Simulation summary

solid Bi2(Et)4Te, molecular crystal, space group P43212, 4 formula units per primitive cell; rev-vdW-DF2; mean bond length ⟨d(Bi–Te)⟩: 3.051 Å; mean bond length ⟨d(Bi–C)⟩: 2.308 Å; intermolecular d_min(C···H): 2.81 Å; shortest H···H contact between neighboring molecules: 2.35 Å; intermolecular d_min(Te···C): 3.81 Å; intermolecular d_min(Bi···Te): 3.32 Å